First-principles data

DFT-PBE predicts that $\mathrm{Se_{Sb}}$ in beta-AgMgSb (substituted fraction x = 1/8) has a lattice parameter along the a axis of 4.463 Å, a c-axis length of 6.892 Å, a mean dopant–neighbour distance over the 9 closest atoms of 3.068 Å and a relative change in volume per atom of 0.326 %.
DFT-PBE predicts that magnesium aluminate (MgAl$_{2}$O$_{4}$) [Imma] has a lattice parameter along the a axis of 5.709 Å, a b lattice parameter of 5.777 Å and a c-axis length of 8.121 Å.
DFT (LDA) gives the gallium aluminum antimonide Ga$_{2}$AlSb$_{3}$ [P3m1] a lattice parameter along the a axis of 4.302 Å, a c-axis length of 10.53 Å, a mass density of 5.231 g/cm3, a mean nearest-neighbour (NN) spacing of 2.628 Å and a shortest nearest-neighbor distance of 2.621 Å.
PBE+D3(BJ) predicts that a vanadium atom occupying a W lattice site in NbWS$_{2}$Se$_{2}$ [P3m1] (substituted fraction x = 1/4) has a lattice parameter along the a axis of 3.292 Å, a c-axis length of 12.26 Å, a mean dopant–neighbour distance over the 6 closest atoms of 2.440 Å and a relative change in volume per atom of -0.196 %.
DFT-PBEsol gives a sheet of Sb4S3Te3 a lattice parameter along the a axis of 4.043 Å, a b lattice parameter of 6.970 Å and a vertical distance between the top and bottom atoms of 7.191 Å.
DFT-PBEsol gives $\mathrm{Ru_{Fe}}$ in bcc iron (substituted fraction x = 1/32) a lattice parameter along the a axis of 2.800 Å, a mean dopant–neighbour distance over the 8 closest atoms of 2.457 Å and a relative change in volume per atom of 1.355 %.
PBE+D3(BJ) gives In$_{8}$Te$_{3}$Se$_{3}$S$_{2}$ [P3m1] a lattice parameter along the a axis of 4.095 Å and a c-axis length of 33.58 Å.
DFT-PBE predicts that I substituting for S in CuBS2 [I-42d] (1 in 16) has a lattice parameter along the a axis of 5.077 Å, a c-axis length of 9.239 Å, a mean dopant–neighbour distance over the 2 closest atoms of 2.445 Å and a relative change in volume per atom of 3.526 %.
DFT-PBE gives $\mathrm{Sn_{Al}}$ (site 3 of 3) in zirconium trialuminide (ZrAl$_{3}$) [C2/m] (substituted fraction x = 1/24) a lattice parameter along the a axis of 5.703 Å, a b lattice parameter of 5.703 Å, a c-axis length of 9.167 Å, a mean dopant–neighbour distance over the 12 closest atoms of 2.981 Å and a relative change in volume per atom of 1.364 %.
DFT (r2SCAN) gives GaAlSbAs [R3m] a lattice parameter along the a axis of 4.176 Å, a c-axis length of 20.53 Å, a mass density of 4.714 g/cm3, a mean nearest-neighbour (NN) spacing of 2.512 Å and a shortest nearest-neighbor distance of 2.465 Å.
As measured, LiZnNbO4 (P4122) has a = 6.098 Å (tetragonally distorted spinel). DFT-PBEsol gives lithium zinc niobate (LiZnNbO$_{4}$) [P4$_{1}$22] a lattice parameter along the a axis of 6.064 Å and a c-axis length of 8.348 Å.
DFT-PBEsol gives $\mathrm{F_{C}}$ in hafnium zirconium carbide HfZrC$_{2}$ [R$\bar{3}$m] (substituted fraction x = 1/14) a lattice parameter along the a axis of 3.287 Å, a c-axis length of 16.12 Å, a mean dopant–neighbour distance over the 6 closest atoms of 2.450 Å and a relative change in volume per atom of 0.838 %.